{"compound": "gaseous Fe(C2Me2)(CO)3", "system": "name: (2-butyne)tricarbonyliron", "method": "binary-encounter-Bethe (BEB) theory on G0W0 levels//ωB97X-D3(BJ)", "remark": "not checked against measurements", "maximum total ionisation cross section by electron impact [Å²]": 23.1, "position of the maximum in the electron ionisation cross-section [eV]": 88}
{"compound": "rutile germania", "system": "Ga at the Ge position (GaGe), net charge -1 e", "method": "PBEsol (partly with r²SCAN force constants) + T-matrix", "remark": "not checked against measurements; the defect's scattering is probably a little low; a charged defect's resonance can depend on the cell's size", "lowest phonon scattering resonance frequency (sharp or broad) from phase-shift analysis [THz]": 8.5}
{"compound": "clean (10-10) facet of GaN", "system": "ordered monolayer of the sulfonic acid C8H18O3S (R-SO3H → RSO3* + H*, R = octyl, H* on a surface anion), surface density 3.04 molecules per nm², 1 in each cell", "method": "optB88-vdW on rev-vdW-DF2 geometries", "remark": "this kind of calculation missed its lab check; such changes were mostly too negative", "surface-dipole contribution to the work function change on coating (vacuum-level step, no band bending) [eV]": -0.42}
{"compound": "a shorted capacitor of polar (Pca21) Hf0.5Zr0.5O2 (001) between Mo(110) electrodes", "system": "8 cation planes thick, ordered alloy, at -1% biaxial strain, bcc Mo strained to fit the film, abrupt single-domain model, polarization counted from cubic fluorite", "method": "LDA on r²SCAN+rVV10 geometries", "remark": "not checked against measurements", "out-of-plane electric field in the film (negative when opposite to the polarization) [MV/cm]": 1.0}
{"compound": "Si4O5N2/Si(001)", "system": "O atom (bonded to 2 Si at 1.62 to 1.63 Å with an angle of 122°; 5.1 Å from the defect's centre; 4.5 Å into the amorphous Si4O5N2 from the other interface) at an O vacancy with added 2 F (charge 0; 1.5 Å into the amorphous Si4O5N2 from the interface) in a stack", "method": "PBEsol ΔSCF on HSE06 geometries", "remark": "atoms' shifts narrowly missed their lab check; one small model of the interface", "change in the same atom's O 1s binding energy on introducing the defect [eV]": -0.18, "initial-state O 1s binding energy shift relative to the same atom in the defect-free structure [eV]": -0.19, "O 1s ΔBE, final-state part (with defect minus without, same atom) [eV]": 0.01}
{"compound": "3C-silicon carbide", "system": "Al–H defect pair (Al_Si–H_i), 3C polytype, charge 0, Cs symmetry, local vibrational mode: the 3rd highest of 3, a bend or wag of H across its bond to C, in a phonon gap", "method": "RPBE at r²SCAN's lattice", "remark": "its lab check passed, but had no case like this", "harmonic vibrational wavenumber [cm⁻¹]": 679}
{"compound": "bare tetragonal SrTiO3(001), SrO-ended", "system": "ordered monolayer of the phosphonic acid C8H19O3P (R-PO(OH)2 → RPO3H* + H*, R = octyl, H* on a surface anion), surface density 3.3 molecules per nm², 1 in each cell", "method": "rev-vdW-DF2", "count of tail torsion angles in the gauche state [per cell]": 0, "mean number of surface anchoring bonds [per molecule]": 2, "mean molecule–substrate oxygen–strontium bond distance [Å]": 2.48}
{"compound": "amorphous ZnSnO3", "system": "reaction Zn-O + NH3 → Zn-NH2 + H-O of one molecule with one Zn-O bond, at one 2.1 Å bond picked as typical, with the attacked Zn bonded to 6 O, and the leaving O to 3 Zn and 1 Sn at angles of 89°, 107° and 148° to the bond, with the molecule beside it, before it reacts", "method": "r²SCAN+rVV10", "remark": "a learned potential made the glass; other bonds change too", "distance between the attacked Zn and the leaving O [Å]": 2.55, "distance between the attacked Zn and the N of the molecule [Å]": 2.98, "d(N_molecule–H_transferred) [Å]": 1.01, "r(leaving O···transferred H) [Å]": 1.92}